Simulation summary

crystal  system  theory  remark  quadrupole coupling C_Q of ⁶⁷Zn [MHz]  field-gradient asymmetry η
low-density amorphous InGaZnO$_4$ (5.53 g/cm³)  Zn atom (bonded to 4 O; 3.97 Å from the defect) at interstitial H (charge +1; as a hydroxyl; nearest metals In at 2.6 Å, In at 2.6 Å, Zn at 2.8 Å, Ga at 3.0 Å and Ga at 3.0 Å)  DFT-r2SCAN  such values missed their lab check; a learned potential made the glass  23.4  0.71